DFT results

## OsLu3 [Pnma, orthorhombic], r2SCAN structure, axes c < a < b
PBEsol + Boltzmann transport with a constant mean free path results
remark: the same calculation in r2SCAN missed its lab check
normal Hall coefficient at 295 K (low field along a, negative for n-type conduction): -4.64 ×10⁻¹⁰ m³/C
ordinary low-field Hall coefficient RH for B ∥ b at 295 K (negative for electrons): -10.9 ×10⁻¹⁰ m³/C
RH (ordinary, B → 0, B ∥ c, T = 295 K, negative if electron-like): -3.93 ×10⁻¹⁰ m³/C
orientationally averaged weak-field ordinary Hall coefficient at 295 K: -6.49 ×10⁻¹⁰ m³/C

## AlN:P (wurtzite, 4.17% of anion sites substituted), stress-free, Al48P2N46 cell
HSE06 results
remark: the same calculation in r2SCAN+rVV10 missed its lab check
thickness-mode electromechanical coupling coefficient kt²: 6.8 %

## 6-cation-layer free-standing (001) slab of α-PbO2-structured TiO2 (Pbcn), indexed on a 4.5 × 5.5 × 4.9 Å cell, bare
r2SCAN+rVV10 results
remark: not checked against measurements; the k-mesh can miss a band edge
mean ionization potential (IP) of the top and bottom surfaces: 7.28 eV
depth of the conduction band minimum below the vacuum level, averaged over both faces: 4.36 eV
calculated energy band gap (counting any surface states): 2.92 eV

## α-cristobalite SiO2(101) with 4.9 single silanols per nm², surface O atom (bonded to Si, and to Hf of the adsorbate; 0.4 Å below the adsorbate-free surface's top heavy atom) beside the adsorbed product of the step O-Hf(NEtMe)3* + H2O2 → O-Hf(NEtMe)2(OOH)* + HNEtMe (earlier: Hf(NEtMe)4 binds at O-H and loses NEtMe as HNEtMe), coverage 0.61 per nm²
r2SCAN on r2SCAN+rVV10 geometries results
remark: the product may have lower forms
ground-state Bader charge of O: -1.49 e
O Bader charge (core-hole state, incl. hole charge): -0.84 e

## Hf0.5Zr0.5O2:Y (Pca2₁, 6.25% cation-site substitution, 1.56% of O sites vacant for charge balance), (111) film at 0% biaxial strain, one quasi-random Hf15Zr15Y2O63 cell, single domain, axis 1 the long one and 3 along the polarization as counted from fluorite
r2SCAN+rVV10 results
remark: not checked against measurements
elastic constant C11: 375 GPa
elastic constant C22: 387 GPa
elastic constant C33: 382 GPa
elastic constant C23: 128 GPa
elastic constant C13: 116 GPa
elastic constant C12: 150 GPa

## gaseous GaMe(NMe3), name: methyl(trimethylamine)gallium
ωB97X-D3(BJ) results
vibrational zero-point energy: 4.282 eV

## amorphous Ta54Si36C10 (a-Ta54Si36C10), melt-quenched
PBEsol results
remark: a learned potential made the glass
typical nearest C–C distance: 3.16 Å
typical d(C–nearest Si): 3.05 Å
typical d(C–nearest Ta): 2.12 Å
typical nearest Si–Si distance: 2.47 Å
typical d(Si–nearest Ta): 2.55 Å
typical nearest Ta–Ta distance: 2.85 Å

## gas-phase dissociation SiH3(vinyl)⁺ → SiH2(vinyl) + H⁺
ωB97M-V//ωB97X-D3(BJ) results
remark: not checked against measurements
energy of dissociation at 0 K: 7.60 eV